r2SCAN gives Sb on Ga's site in beta-Ga2O3 in C2/m (on the Ga site with 6 O neighbours at a mean 2.00 Å, net spin 0 μB at charge +2 and 1 μB at charge +1) (remark: one charge is never the lowest (negative U); the host also self-traps holes; from an extrapolated curve; such barriers missed their lab check, and real ones can be far lower) a Marcus barrier for hole capture in charge state +1 of 0.77 eV.

r2SCAN gives Ru substituting for Ti in rutile (TiO<sub>2</sub>) (spin magnetic moments of 2 and 3 μB in charge states +2 and +1, respectively) (remark: depends on the cell's size; from an extrapolated curve; such barriers missed their lab check, and real ones can be far lower) a Marcus barrier for conduction-band electron capture by the +2 charge state of 1.00 eV.

HISS gives C substituting for O in hexagonal La<sub>2</sub>O<sub>3</sub> in P-3m1, no. 164 (spin-polarized, total moment 0 μB at charge state +6 and 1 μB at charge state +5, not the lowest-energy structure but a metastable one at charge state +5) (remark: it has rearranged away from the named sites; one charge is never the lowest (negative U); an unsure charge correction; one vibration describes it poorly; the host also self-traps holes; such barriers missed their lab check, and real ones can be far lower) a Marcus barrier for hole capture in charge state +5 of 1.18 eV.

r2SCAN gives Nb substituting for Al in sapphire (Al<sub>2</sub>O<sub>3</sub>) (spin magnetic moments of 0 and 1 μB in charge states +2 and +1, respectively) (remark: such barriers missed their lab check, and real ones can be far lower) a Marcus barrier for conduction-band electron capture by the +2 charge state of 1.98 eV, a classical activation energy for hole capture at charge +1, from the CC diagram of 0.77 eV and a Marcus barrier for hole capture in charge state +1 of 0.65 eV.

r2SCAN predicts that a complex of substitutional Bi and interstitial N in Si-I (spin magnetic moments of 0 and 1 μB in charge states +2 and +1, respectively) (remark: other motions may carry the capture; one charge would lose its carrier to a band; such barriers missed their lab check, and real ones can be far lower) has a Marcus barrier for conduction-band electron capture by the +2 charge state of 1.06 eV.

HISS predicts that a complex of vanadium substituting for Si and interstitial H in 4H-SiC in P6<sub>3</sub>mc, no. 186 (k configuration on the Si sublattice, M(q = +1) = 1 μ_B, M(q = 0) = 2 μ_B) (remark: such barriers missed their lab check, and real ones can be far lower) has a Marcus barrier for conduction-band electron capture by the +1 charge state of 1.48 eV and a Marcus barrier for hole capture in charge state 0 of 0.21 eV.

r2SCAN gives Al on Ga's site next to interstitial F in InGaZnO4 in P2/m (with its cations ordered, net spin 2 μB at charge +1 and 1 μB at charge 0) (remark: the same atoms are lower as another defect; one charge would lose its carrier to a band; other motions may carry the capture; the carrier moves to other atoms on the way, and a lower barrier may exist; from an extrapolated curve; such barriers missed their lab check, and real ones can be far lower) a Marcus barrier for conduction-band electron capture by the +1 charge state of 1.64 eV.

DD-r2SCAN gives interstitial Ni in monoclinic HfO<sub>2</sub> in P2<sub>1</sub>/c, no. 14 (spin magnetic moments of 1 and 0 μB in charge states -1 and -2, respectively) (remark: one charge is never the lowest (negative U); a lower electronic state was found; one vibration describes it poorly; the carrier changes its orbital on the way; the host also self-traps holes; such barriers missed their lab check, and real ones can be far lower) a Marcus barrier for hole capture in charge state -2 of 2.42 eV.

HSE06 gives a complex of P substituting for Si and interstitial H in alpha-quartz SiO<sub>2</sub> in P3<sub>2</sub>21, no. 154 (spin magnetic moments of 0 and 1 μB in charge states +2 and +1, respectively) (remark: it has rearranged away from the named sites; one charge is never the lowest (negative U); the pair isn't bound at some charges; the carrier changes its orbital on the way; one vibration describes it poorly; from an extrapolated curve; such barriers missed their lab check, and real ones can be far lower) a Marcus barrier for conduction-band electron capture by the +2 charge state of 0.03 eV and a Marcus barrier for hole capture in charge state +1 of 0.04 eV.

HSE06 predicts that Cu on Zr's site in monoclinic ZrO2 in P21/c (net spin 1 μB at charge -2 and 0 μB at charge -3) (remark: the host also self-traps holes; such barriers missed their lab check, and real ones can be far lower) has a Marcus barrier for hole capture in charge state -3 of 2.10 eV.

HSE06 predicts that Cu substituting for Y in cubic Y<sub>2</sub>O<sub>3</sub> (6-fold O-coordinated Y site, mean distance 2.28 Å, total magnetic moment 2 μB for q = +2 and 1 μB for q = +1) (remark: the same atoms are lower as another defect; the host also self-traps holes; from an extrapolated curve; such barriers missed their lab check, and real ones can be far lower) has a Marcus barrier for hole capture in charge state +1 of 0.12 eV.

DD-r2SCAN predicts that interstitial Mo in zincblende GaAs in F-43m, no. 216 (spin magnetic moments of 2 and 1 μB in charge states +2 and +1, respectively) (remark: such barriers missed their lab check, and real ones can be far lower) has a Marcus barrier for conduction-band electron capture by the +2 charge state of 1.07 eV and a Marcus barrier for hole capture in charge state +1 of 0.07 eV.

HSE06 predicts that a complex of Zn substituting for Ga and a Ga vacancy in hexagonal GaN (spin magnetic moments of 3 and 2 μB in charge states -1 and -2, respectively) (remark: the spin is unsure; the pair isn't bound at some charges; such barriers missed their lab check, and real ones can be far lower) has a Marcus barrier for conduction-band electron capture by the -1 charge state of 0.53 eV.

DD-r2SCAN predicts that a complex of Ca substituting for Al and interstitial H in wurtzite AlN in P6<sub>3</sub>mc, no. 186 (spin magnetic moments of 1 and 0 μB in charge states +1 and 0, respectively) (remark: such barriers missed their lab check, and real ones can be far lower) has a Marcus barrier for hole capture in charge state 0 of 0.01 eV.

HISS gives a vacancy of O next to a vacancy of Zr in HfZrO4 in Pc (on the O site with 1 Hf + 2 Zr neighbours at a mean 2.11 Å, net spin 0 μB at charge 0 and 1 μB at charge -1) (remark: one charge is never the lowest (negative U); the carrier changes its orbital on the way; one vibration describes it poorly; the host also self-traps holes; from an extrapolated curve; such barriers missed their lab check, and real ones can be far lower) a Marcus barrier for hole capture in charge state -1 of 0.17 eV.

r2SCAN gives Sb substituting for Zn in zincblende ZnTe (spin magnetic moments of 0 and 1 μB in charge states +1 and 0, respectively) (remark: other motions may carry the capture; one vibration describes it poorly; such barriers missed their lab check, and real ones can be far lower) a Marcus barrier for hole capture in charge state 0 of 0.07 eV.